Q: What does r2SCAN+U give for Mn4Rb3F12 in Im-3m, No. 229?
A: The interband imaginary permittivity ε″ at 3 eV is 0.00 and the interband imaginary permittivity ε″ at 5 eV is 0.00.

Task: estimate the DFT-r2SCAN result for Al3GaMg in P21/m, No. 11.
Answer: interband imaginary permittivity ε″ at 3 eV 9.9 and interband imaginary permittivity ε″ at 5 eV 2.0

Q: What does DFT-r2SCAN give for PbTlCa4N2 in Amm2, No. 38?
A: The interband imaginary permittivity ε″ at 0.5 eV is 20, the interband imaginary permittivity ε″ at 0.75 eV is 6.6, the interband imaginary permittivity ε″ at 1 eV is 5.1, the interband imaginary permittivity ε″ at 1.25 eV is 6.2, the interband imaginary permittivity ε″ at 1.5 eV is 6.0 and the interband imaginary permittivity ε″ at 2 eV is 10.

Q: What does DFT-r2SCAN give for In2CoLa in Cmcm, No. 63?
A: The interband imaginary permittivity ε″ at 0.5 eV is 26, the interband imaginary permittivity ε″ at 0.75 eV is 29, the interband imaginary permittivity ε″ at 1 eV is 22, the interband imaginary permittivity ε″ at 1.25 eV is 19, the interband imaginary permittivity ε″ at 1.5 eV is 24 and the interband imaginary permittivity ε″ at 2 eV is 23.

Q: What does DFT-r2SCAN give for MgHfPt2 in Cmcm?
A: The interband imaginary permittivity ε″ at 3 eV is 6.8 and the interband imaginary permittivity ε″ at 5 eV is 11.

Task: estimate the DFT-r2SCAN result for AlPtCu2 in I-4m2, No. 119.
Answer: interband imaginary permittivity ε″ at 3 eV 8.3 and interband imaginary permittivity ε″ at 5 eV 6.1

Task: estimate the DFT-r2SCAN result for Ti6GeN in R-3m, No. 166.
Answer: interband imaginary permittivity ε″ at 0.5 eV 37, interband imaginary permittivity ε″ at 0.75 eV 35, interband imaginary permittivity ε″ at 1 eV 32, interband imaginary permittivity ε″ at 1.25 eV 27, interband imaginary permittivity ε″ at 1.5 eV 27 and interband imaginary permittivity ε″ at 2 eV 31

Task: estimate the DFT-r2SCAN result for Ir3Nb2Mg2 in R-3m, No. 166.
Answer: interband imaginary permittivity ε″ at 0.5 eV 45, interband imaginary permittivity ε″ at 0.75 eV 26, interband imaginary permittivity ε″ at 1 eV 18, interband imaginary permittivity ε″ at 1.25 eV 13, interband imaginary permittivity ε″ at 1.5 eV 18 and interband imaginary permittivity ε″ at 2 eV 21